At the r2SCAN+rVV10 level, marcasite-type OsSb2(110) grown on cubic La2O3(110) shows a work of separation per unit area of 0.939 J/m^2, a closest atomic contact across the interface of 2.04 Å and a dipole-induced potential shift at the interface of 1.95 eV.
At the r2SCAN with HSE06 band edges level, Be3Ti on amorphous HfO2 (remark: a learned potential made the glass; doubtful) shows a p-type Schottky barrier height of 4.21 eV.
At the r2SCAN+rVV10 level, CaFI on MgPSe3 shows an interlayer adhesion energy of 10.3 meV Å⁻², an interface spacing of 3.76 Å and an interface dipole (ID) of -0.0302 eV.
At the HSE06 with r2SCAN's spin-orbit shift level, WS2 on MoTe2 shows a theoretical energy gap of MoTe2 of 1.37 eV and a theoretical energy gap of WS2 of 2.04 eV.
At the r2SCAN+rVV10 level, fcc Al(100) grown on AlB2-type YSi2(10-10), fit 2 shows a work of separation per unit area of 2.07 J/m^2, a closest atomic contact across the interface of 2.61 Å and a contact potential difference of -0.201 eV.
According to r2SCAN+rVV10 with HSE06 band edges, the rhombohedral KPrS2(10-14)/cubic InP(110) interface (remark: 4f levels left out) has a ΔEv (KPrS2 relative to InP) of -1.11 eV and a ΔEc (KPrS2 relative to InP) of 0.580 eV.
At the HSE06+SOC level, the interface of Si0.75Ge0.25 with Si0.1875Ge0.8125 on Si0.25Ge0.75(001) shows a ΔEc (Si0.1875Ge0.8125 relative to Si0.75Ge0.25) of 0.566 eV, a ΔEv (Si0.75Ge0.25 relative to Si0.1875Ge0.8125) of -0.338 eV, a theoretical energy gap of Si0.75Ge0.25 of 0.704 eV and a theoretical energy gap of Si0.1875Ge0.8125 of 0.932 eV.
According to r2SCAN+rVV10, L12 ScRh3(100) grown on SnSe(010) [Cmcm] has a closest atomic contact across the interface of 2.40 Å and a dipole-induced potential shift at the interface of 1.15 eV.